Computed values

GGA-PBEsol predicts that a neutral missing As atom (V_As) in Pd3As (#1) (Pd-rich limit, 32-atom supercell) has a formation enthalpy of 1.0 eV.
HSE06 hybrid DFT gives a neutral missing Sb atom (V_Sb) (8-fold site) in Mg4RbSb3 (#123) (cell size N_atoms = 32) (remark: doubtful) a net spin magnetization integrated over the cell of 0.500 Bohr magnetons and a largest on-site spin moment of 0.007 Bohr magnetons.